Calculated properties

compound; symmetry; case; theory; calculated smallest valence-to-conduction band gap at the same k-point [eV]; experimental value
SiH; P-3m1, trigonal; -3% (0001) biaxial strain; GW (G0W0 from PBE); 3.477; -
Ba3SrMo4O16; P1, triclinic; +1.5% (010) biaxial strain; HSE06@PBE; 5.807; -
Cs2Zn3N2Se; P6/mmm; at 4.5 GPa; HSE06@PBE; 1.412; -
TiSi2O6; C2, monoclinic; -1.6% (001) biaxial strain; PBE0; 6.941; -
TaVSe5; Pm; -; DFT-PBE; 0.540; -
LuTaO4; P-4m2, tetragonal; at 10 GPa; HSE06@PBE; 5.034; -
ordered GeSe0.5Te0.5; P21/m, monoclinic; -; GW (G0W0 from PBE); 0.441; -
CaTiO2Se; P3m1, trigonal; -; WC; 1.363; -
rhombohedral BaTiO3; -; +3% (0001) biaxial strain; PBE0; 5.186; unstrained BaTiO3 (tetragonal, P4mm): smallest direct gap = 3.05 eV (single crystal, 298 K, from k^2 extrapolation, optical absorption edge)
BAl3As4; Pm, monoclinic; -; B3LYP; 1.796; -
Sc2InAl2N5; R-3m, rhombohedral; +2% axial strain in the [0001] direction; DFT-PBE; 2.212; -
Cu2WS2Se2; P2, monoclinic; -; B3LYP; 2.677; -
cubic CsPbBr3; Pm-3m; +1.2% uniaxial strain along [110]; DFT-PBE; 1.771; -
GaBAl2N4; P3m1, trigonal; -; DFT (LDA); 3.319; -
Cu2InGaO4; P2/m, monoclinic; -2% axial strain in the [100] direction; revPBE+D3(BJ); 0.298; -
TiO2; P42/nmc, tetragonal; using the HfO2 cell parameters; DFT-r2SCAN; 2.522; unstrained TiO2 (anatase, I41/amd): smallest direct gap = 3.5 eV